low-k organosilicate glass (SiCOH) with a 1:1 CH3:Si ratio (Si₂₂C₂₂O₃₃H₆₆ supercell), one CO molecule, at the migration bottleneck of one glass model, centred 1.36 Å from the nearest atom before gas insertion, tightest contact 2.55 Å from guest C to host H | r²SCAN on r²SCAN+rVV10 geometries (remark: not checked against measurements; the glass is a bond-switching model; a lower path may be missing; the top is approximate, as no saddle converged) | gas permeation barrier, taken as the maximum insertion energy along the easiest path through the glass with respect to the free gas: 0.34 eV | percolation barrier for diffusion through the glass, measured from the deepest site: 0.37 eV
gaseous PtBr2, name: platinum dibromide | ωB97M-V//ωB97X-D3(BJ) (remark: not checked against measurements; a ground state's spin is unsure) | adiabatic ionization energy: 10.10 eV
wet-etch step in which aqueous H₂PO₄⁻ breaks the Si-O bond of the SiO₂ cluster model Si(OSiH₃)₃-OH, 3 extra explicit H2O, [etchant] = 1 M, associative pathway | LC-ωPBE-D3(BJ)/SMD//B3LYP-D4 (remark: this method missed its lab check) | ΔG‡ at 25 °C (maximum rise in G from the reactants or any prior minimum): 46.7 kJ mol⁻¹ | lg(k/s⁻¹) per bond from Eyring theory at 25 °C and c(etchant) = 1 mol/L: 4.6
a-SiO₂ with a surface OH coverage of 4.1 per nm², reaction [C2H3O2]* + Hf(NEtMe)4 → NEtMe* + [C2H3O2]Hf(NEtMe)3 (Hf(NEtMe)4 = tetrakis(ethylmethylamido)hafnium) at a full inhibitor layer of acetic acid (bound by AcOH + OH* → C2H3O2* + H2O; 3.4 per nm²), less one molecule per cell,, at a gas pressure of 10 Pa, in a 1.45 nm² simulation cell | transition-state theory on ωB97M-V//r²SCAN+rVV10 (remark: not checked against measurements; from a constrained structure, not a true saddle; one patch of a glass that a learned potential made; the slab has a lower form; with estimated vibrations) | log10 of the rate constant from the adsorbed state in s⁻¹ at 250 °C: 8.7
CaNi₂Ge₂ (I4/mmm), J ⟂ [11̄0] within the (110) surface plane, single crystal, Fuchs-Sondheimer-type diffuse surfaces with p = 0 | r²SCAN + a Boltzmann size-effect model (remark: not checked against measurements; its bulk resistivity comes from a calculation that missed its lab check) | thin-film resistivity at 295 K and 5 nm thickness: 23.8 μΩ·cm | thin-film resistivity at 295 K and 10 nm thickness: 20.2 μΩ·cm | thin-film resistivity at 295 K and 20 nm thickness: 18.2 μΩ·cm
Br atom transfer from adsorbed TaBr₅ to the Al-terminated Al₃Ta(110) surface, leaving TaBr₄* | optB88-vdW//rev-vdW-DF2 (remark: the same calculation in rev-vdW-DF2 missed its lab check; the program warned about an electronic state) | activation energy from the adsorbed reactant: 0.16 eV | apparent activation energy relative to the gas-phase reactant: -2.21 eV
the reaction SiCl2F2* → SiClF2* + Cl* on Si-terminated C54-TiSi2(111) | RPBE//rev-vdW-DF2 (remark: not checked against measurements) | reaction energy relative to isolated adsorbed species, without coadsorbate interactions: -0.15 eV
Cu(111) (clean surface), HfI4 adsorbed on a full inhibitor layer of acetic acid (bound by AcOH → C2H3O2* + ½ H2; 6.7 per nm²), less one molecule per cell,, slab cell with a surface area of 1.48 nm² | r²SCAN+rVV10 | shortest distance from the molecule's I to an inhibitor's O: 3.20 angstrom | height of the precursor Hf atom above the topmost heavy atom of the undisturbed layer: 2.4 angstrom | net charge of the adsorbed molecule by Bader charge analysis: 0.06 e
wurtzite AlN with Y on 8.33% of the cation sites, with the dopants confined to every second basal plane, stress-free, Al44Y4N48 cell, single domain | PBEsol (remark: the same calculation in r2SCAN+rVV10 missed its lab check) | piezoelectric strain constant d33: 7.7 pm/V | piezoelectric strain constant d31: -3.2 pm/V | piezoelectric strain constant d15: -3.9 pm/V | effective piezoelectric coefficient d33,f of a clamped film along c: 5.41 pm/V
Br atom transfer from adsorbed Al(CH₃)₃Br to the Al-terminated Al₃Ti(110) surface, leaving Al(CH₃)₃* | harmonic transition-state theory on r²SCAN+rVV10//rev-vdW-DF2 (remark: the same calculation in rev-vdW-DF2 missed its lab check on barriers; only an estimate, as no saddle converged) | lg(k_fwd/s⁻¹) at 200 °C: 11.0 | lg(k_fwd/s⁻¹) at 300 °C: 11.5 | lg(k_fwd/s⁻¹) at 400 °C: 11.8 | log10(k_rev/s⁻¹) at 300 °C, per site at unit coverages: 8.3
amorphous In-Ga-Zn-O (In:Ga:Zn = 1:1:2), In atom (with a share of the trapped electrons; neighbours O at 2.16, 2.18, 2.19 and 2.38 Å; nearest metal In at 2.86 Å; 2.07 Å from the defect) at an O vacancy holding one H (charge -1; as H on metal; the missing O was bonded to 1 In, 1 Ga and 2 Zn; nearest metals In at 1.7 Å, In at 2.1 Å, Zn at 2.2 Å, Ga at 2.7 Å and Zn at 3.2 Å) | LAK ΔSCF on r²SCAN geometries (remark: not checked against measurements; a learned potential made the glass; metals trap two of the electrons, and in HSE06 such forms are almost never as stable as charge +1; includes a lasting rearrangement of the glass; without the cell's charged background, about 0.2 eV higher per unit of positive charge) | core-electron binding energy shift ΔCEBE of In 3d from the In mean in the defect-free film: -0.36 eV
reactant complex of the gas-phase abstraction Ti(N(CH3)2)4 + H → Ti(CH3NCH2)(N(CH3)2)3 + H2, calculated as a doublet | PBE0-D3(BJ)//ωB97X-D3(BJ) (remark: not checked against measurements) | enthalpy at 298 K with respect to the infinitely separated reactants: -25.9 kJ mol⁻¹
magnesium-doped Hf₀.₅Zr₀.₅O₂ in the polar Pca2_1 phase, Mg on 3.12% of cation sites with compensating V_O on 1.56% of O sites, (001) layer under equibiaxial strain of -2%, one Zr₁₆Hf₁₅MgO₆₃ special quasi-random cell, domain-wall-free switching with interchange of spacer and polar sublayers | PBEsol (remark: not checked against measurements) | polarization switching barrier: 58.2 meV per formula unit | E_reversed − E_initial (dopants fixed in place): 24.7 meV per formula unit | switched charge density along c divided by two (P_s): 56.3 μC cm⁻²
the aqueous cleavage of the Ge-F bond of [GeF5-F]²⁻ by water, 3 further explicit waters, in pure water, dissociative path | ωB97M-V/SMD//B3LYP-D4 (remark: this method missed its lab check; continuum solvation is poor at so high a charge) | ΔE‡_elec(gas) contribution to ΔG‡ (25 °C): -163.8 kJ mol⁻¹ | implicit-solvent correction to the activation free energy at 25 °C: 216.1 kJ mol⁻¹ | zero-point energy contribution to the Gibbs free energy of activation at 25 °C: 2.8 kJ mol⁻¹ | ΔH‡_thermal (25 °C, excl. ZPE): 2.3 kJ mol⁻¹ | entropic component of the activation free energy (−TΔS, 25 °C): 36.4 kJ mol⁻¹
Mo(110), with half a layer of O in threefold hollows (2×1), Si atom (in C3H9Si; bonded to 3 C, and to O of the surface) of the adsorbed product of the step SiMe3(NMe2) → SiMe3* + NMe2*, coverage 0.89 per nm² | r²SCAN on r²SCAN+rVV10 geometries (remark: the product may have lower forms) | ground-state Bader charge of Si: 2.88 e | Q_Bader of Si (final state, incl. core-hole charge): 2.20 e | Bader electrons gained by the adsorbate upon core-hole creation (overestimates the charge transfer): 0.47
Al-doped rocksalt Ga₀.₇₅Sc₀.₂₅N with 8.33% of the cation sites substituted, σ = 0, single SQS configuration, Ga₃₂Sc₁₂Al₄N₄₈ | LDA (remark: the same calculation in r2SCAN+rVV10 missed its lab check) | energy relative to the wurtzite phase: 404.7 meV per formula unit
[MoO₃(OH)]⁻ in aqueous solution, tetrahedral, spin multiplicity 1 | B3LYP-D4/C-PCM with no outer waters | Mo–oxo bond length: 1.738 angstrom | length of the Mo–O(H) bond: 1.916 angstrom
transition state of the gas-phase reaction RuO4 + SiCl(OSiH3)3 → RuO3(OSi(OSiH3)3)Cl, singlet path; second reactant: a molecular model of a chloride; surface modeled: silica | ωB97X-D3(BJ) | interatomic distance R(Si-Cl) of the cleaving bond: 2.38 angstrom | Mayer bond index of the breaking Si···Cl bond: 0.59 | bond-forming Ru···Cl distance: 2.75 angstrom | Mayer bond order (MBO) of the Ru–Cl bond being formed: 0.44 | bond-forming Si···O distance: 1.87 angstrom | Mayer bond order (MBO) of the Si–O bond being formed: 0.62
CHCHCHCHC on CsCl-type RuSi(110) terminated by both Ru and Si | rev-vdW-DF2 (remark: the surface itself rearranges) | shortest adsorbate-to-substrate C–Si bond distance: 1.84 angstrom | shortest adsorbate-to-substrate C–Ru bond distance: 2.08 angstrom | longest intra-adsorbate C-C bond length: 1.44 angstrom | longest C–H bond in the adsorbed species: 1.10 angstrom
yttrium-doped zinc blende Al₀.₆₇Sc₀.₃₃N, 2.08 at.% on the cation sublattice, σ = 0, single SQS configuration, Al₃₁Sc₁₆YN₄₈ | HSE06 on r²SCAN+rVV10 geometries (remark: not checked against measurements) | energy relative to the wurtzite phase: 114.9 meV per formula unit
amorphous carbon-doped silicon oxide (SiCOH) with a methyl/Si molar ratio of two thirds (represented by Si₂₇C₁₈O₄₅H₅₄), one Ne atom, at the migration bottleneck of one glass model, centred 1.91 Å from the nearest atom before gas insertion, tightest contact 2.45 Å from guest Ne to host H | PBE0-D3(BJ) on r²SCAN+rVV10 geometries (remark: not checked against measurements; the glass is a bond-switching model; a lower path may be missing) | gas permeation barrier, taken as the maximum insertion energy along the easiest path through the glass with respect to the free gas: 0.04 eV | percolation barrier for diffusion through the glass, measured from the deepest site: 0.13 eV
wurtzite AlN (P6₃mc), point defect Ge_N, overall spin moment 1 μB when the defect charge is 0, 0 μB when it is -1 | r2SCAN (remark: from an extrapolated curve; such barriers missed their lab check, and real ones can be far lower) | classical hole-capture energy barrier from the crossing of the configuration-coordinate curves, initial charge -1: 1.31 eV
acid ionization [Cr(OH)₃(H₂O)₃](aq) ⇌ H⁺(aq) + [Cr(OH)₄(H₂O)₂]⁻(aq) | ωB97M-V/SMD//B3LYP-D4 with no outer waters and a literature proton hydration energy (remark: this method missed its lab check; the method's mean absolute error on like measurements is 4.1 log units) | pK_a at 25 °C: 10.0 | standard Gibbs energy of reaction (Δ_rG°) at 25 °C: 57.0 kJ mol⁻¹
elementary step IrCl(CO)₃* + * → Ir(CO)₃* + Cl* on Ir(111) | harmonic transition-state theory on r²SCAN+rVV10//rev-vdW-DF2 (remark: the same calculation in rev-vdW-DF2 missed its lab check on barriers; it probably has a faster way to split) | lg(k_fwd/s⁻¹) at 200 °C: 10.6 | lg(k_fwd/s⁻¹) at 300 °C: 11.0 | lg(k_fwd/s⁻¹) at 400 °C: 11.2 | log10(k_rev/s⁻¹) at 300 °C, per site at unit coverages: 9.2 | log10 of the reactive sticking coefficient at 300 °C: 0.0
adsorbed CCHCHCHC on Ru(0001) with preadsorbed O at 9.8 atoms/nm², lateral cell area: 1.02 nm² | rev-vdW-DF2 (remark: this method missed its lab check on clean surfaces) | formation energy referenced to gas-phase CH₄ and H₂: 5.48 eV | shift in adsorption energy vs. the clean surface (positive if weaker): 1.68 eV
reactant complex (RC) for the ligand-exchange reaction Rh(CH₂CHCH₂)₃ + Al(CH₃)₃ → Rh(CH₂CHCH₂)₂(CH₃) + Al(CH₂CHCH₂)(CH₃)₂ in the gas phase, 2S+1 = 1 | ωB97X-D3(BJ) | r(Rh–C) of the scissile bond: 2.17 angstrom | Mayer bond order for the rhodium–carbon bond that undergoes cleavage in the reaction: 1.80 | r(Al–C) of the scissile bond: 1.99 angstrom | Mayer bond order for the aluminum–carbon bond that undergoes cleavage in the reaction: 1.08 | r_Rh–C (bond formed during the reaction): 3.91 angstrom | Mayer bond order of the new Rh–C bond made by the reaction: 0.00
bare rutile SnO2(110), reaction Sn* + 4 CH3OH(g) → Sn vacancy holding 4 H + Sn(OCH3)4(g) at a top Sn atom (originally bonded to 5 O), 1.29 nm² cell | rev-vdW-DF2//r²SCAN+rVV10 (remark: r2SCAN+rVV10 missed its lab check on which materials etch; sensitive to the slab's thickness) | ΔE_rxn per atom removed (overall reaction): -0.33 eV
wurtzite ZnO with Na on 4.17% of the cation sites and B on 4.17% of the cation sites, stress-free, one quasi-random Zn44Na2B2O48 cell | r²SCAN+rVV10 (remark: not checked against measurements) | stiffened longitudinal acoustic velocity along c: 6.54 km/s
InGaZnO₄ (amorphous, low density, 4.75 g/cm³), O atom (bonded to 1 In and 3 Ga; 3.65 Å from the defect) at an O vacancy holding one H (charge +1; as H on metal; the missing O was bonded to 1 In, 1 Ga and 2 Zn; nearest metals Zn at 1.7 Å, Zn at 1.9 Å, Ga at 2.2 Å, In at 2.5 Å and Zn at 3.1 Å) | HSE06 on r²SCAN geometries (remark: such values missed their lab check; a learned potential made the glass) | ¹⁷O quadrupolar coupling constant C_Q: 3.63 MHz
B2 LuRh, cell and coordinates from the r²SCAN meta-GGA | PBEsol | Sharvin conductance per unit area through the (001) plane: 0.479 ×10¹⁵ S/m² | Sharvin conductance per unit area through the (110) plane: 0.517 ×10¹⁵ S/m² | Sharvin conductance per unit area through the (111) plane: 0.532 ×10¹⁵ S/m²
interstitial H near the interface of monoclinic HfO2(001) on amorphous SiO2, 2.3 Å into the monoclinic HfO2 from interface 2, bonded to 1 O at charge +1, bonded to 2 Hf at charge -1, Fermi level at the VBM of monoclinic HfO2, against H2 molecules | HSE06 (remark: one site in one model; not checked against measurements) | formation energy (q = 0): 2.72 eV
amorphous In-Ga-Zn-O (In:Ga:Zn = 1:2:1), O atom (bonded to 2 Ga and 1 Zn; 2.67 Å from the defect) at an O vacancy holding one H (charge +1; as H on metal; the missing O was bonded to 1 In, 2 Ga and 1 Zn; nearest metals Ga at 1.8 Å, In at 2.0 Å, Ga at 2.5 Å, Zn at 2.6 Å and Ga at 3.7 Å) | HSE06 on r²SCAN geometries (remark: such values missed their lab check; a learned potential made the glass) | ¹⁷O quadrupolar coupling constant C_Q: 5.04 MHz